Q: What does HSE06 on r2SCAN geometries give for an In atom (neighbours O at 2.09, 2.09, 2.14, 2.16 and 2.52 Å; nearest metal Ga at 3.12 Å; 2.36 Å from the defect) at an O vacancy holding one H (charge 0; as H on metal; the missing O was bonded to 2 In and 1 Ga; nearest metals Ga at 1.8 Å, In at 2.2 Å, In at 2.4 Å, Ga at 3.3 Å and Zn at 3.3 Å) in low-density amorphous InGaZnO4 (4.75 g/cm³) (remark: not checked against measurements; a learned potential made the glass; it may ionize in a larger cell; this method's Ga and In couplings were 30 to 70% too small in two measured radicals; the isotropic part lacks core polarization; this form is never the stable one in HSE06)?
A: The Fermi contact term for ¹¹⁵In is 898 MHz, the principal value of A(¹¹⁵In) with the smallest magnitude is 883 MHz, the principal ¹¹⁵In hyperfine coupling constant of intermediate magnitude is 885 MHz and the ¹¹⁵In A-tensor principal value (largest by absolute value) is 926 MHz.

Q: What does LAK on r2SCAN geometries give for an In atom (neighbours O at 2.09, 2.09, 2.10 and 2.19 Å; nearest metal Zn at 2.99 Å; 2.03 Å from the defect) with the most spin in its sphere at an O vacancy (charge +1; the missing O was bonded to 2 In and 2 Zn; nearest metals In at 2.0 Å, Zn at 2.1 Å, In at 2.2 Å, Zn at 2.9 Å and Zn at 3.5 Å) in In-Zn-O in the amorphous phase (In:Zn at. ratio 1:2) (remark: not checked against measurements; a learned potential made the glass; it may ionize in a larger cell; the isotropic part lacks core polarization; this form is never the stable one in HSE06)?
A: The Fermi contact term for ¹¹⁵In is 1192 MHz, the principal value of A(¹¹⁵In) with the smallest magnitude is 1142 MHz, the principal ¹¹⁵In hyperfine coupling constant of intermediate magnitude is 1143 MHz and the ¹¹⁵In A-tensor principal value (largest by absolute value) is 1291 MHz.